DFT results

* K₂FeO₄ (dipotassium ferrate) in P-3m1: r2SCAN+U volume per atom 17.1 Å^3/atom
* SrZn₂P₂ in P-3m1: DFT (r2SCAN) volume per atom 20.5 Å^3/atom
* Ti₂VCo₃ in P6₃/mmc: DFT (PBEsol) net spin moment 0.00 μB/atom
* Ni₃AsO₆ in P1: r2SCAN+U volume per atom 9.5 Å^3/atom